compound	symmetry	method	shear modulus G [GPa]	Young's modulus [GPa]
HfTi5C6	C2/m	r2SCAN meta-GGA	189	456
Sc2Rh5Si	Cmmm	r2SCAN meta-GGA	92	239